gas-phase ion-pair formation e⁻ + SiF3(NHtBu) → SiF3⁻ + NHtBu⁺ (rearranged) + e⁻ / CCSD(T)//ωB97X-D3(BJ) (remark: not checked against measurements) / thermodynamic threshold (T = 0 K) 7.58 eV
gas-phase dissociative electron attachment e⁻ + PhCF3 → C7H5F2 (SMILES F[C](F)c1ccccc1) + F⁻, parent molecule: trifluoromethylbenzene / CCSD(T)//ωB97X-D3(BJ) (remark: not checked against measurements) / thermodynamic threshold (T = 0 K) 1.79 eV
gas-phase dissociative ionization e⁻ + MoOCl(OiPr) → MoCl(OiPr)⁺ + O + 2 e⁻ / CCSD(T)//ωB97X-D3(BJ) (remark: not checked against measurements; some of this molecule's thresholds have a large triples correction) / thermodynamic threshold (T = 0 K) 14.01 eV
gas-phase ion-pair formation e⁻ + PtMe3(NH2) → PtMe3⁺ + NH2⁻ + e⁻ / ωB97M-V//ωB97X-D3(BJ) (remark: not checked against measurements) / thermodynamic threshold (T = 0 K) 8.45 eV
gas-phase dissociative ionization e⁻ + SbCl3(NHMe2) → SbCl3 + HNMe2⁺ + 2 e⁻ / CCSD(T)//ωB97X-D3(BJ) (remark: not checked against measurements) / thermodynamic threshold (T = 0 K) 8.91 eV
gas-phase dissociative electron attachment e⁻ + Fe(iPr-amd)2 → Fe(iPr-amd)⁻ + iPr-amd, iPr-amd: N,N'-diisopropylacetamidinato / ωB97M-V//ωB97X-D3(BJ) (remark: not checked against measurements) / thermodynamic threshold (T = 0 K) 3.86 eV
the gas-phase dissociative ionization e⁻ + Hf(NMe2)3(OAc) → Hf(NMe2)2(OAc) + NMe2⁺ (rearranged) + 2 e⁻ / ωB97M-V//ωB97X-D3(BJ) (remark: not checked against measurements) / thermodynamic threshold (T = 0 K) 9.97 eV
gas-phase dissociative ionization e⁻ + Sc(tBu)Cl2 → Sc(tBu)Cl + Cl⁺ + 2 e⁻ / B2GP-PLYP-D3(BJ)//ωB97X-D3(BJ) (remark: not checked against measurements) / thermodynamic threshold (T = 0 K) 18.30 eV
gas-phase dissociative electron attachment e⁻ + ScCp2Br → ScCp2 + Br⁻ / PBE0-D3(BJ)//ωB97X-D3(BJ) (remark: not checked against measurements) / thermodynamic threshold (T = 0 K) 1.07 eV
the gas-phase ion-pair formation e⁻ + Co(CO)(NO)(PMe3) → Co(NO)(PMe3)⁻ + CO⁺ + e⁻ / PBE0-D3(BJ)//ωB97X-D3(BJ) (remark: not checked against measurements; a structure keeps a stray imaginary mode) / thermodynamic threshold (T = 0 K) 15.33 eV
gas-phase dissociative electron attachment e⁻ + PdF(acac) → Pd(acac) + F⁻, acac: acetylacetonato / ωB97M-V//ωB97X-D3(BJ) (remark: not checked against measurements) / thermodynamic threshold (T = 0 K) 0.09 eV
gas-phase ion-pair formation e⁻ + Pt(MeCp)HMe2 → Pt(MeCp)Me2⁺ + H⁻ + e⁻ / ωB97M-V//ωB97X-D3(BJ) (remark: not checked against measurements) / thermodynamic threshold (T = 0 K) 8.82 eV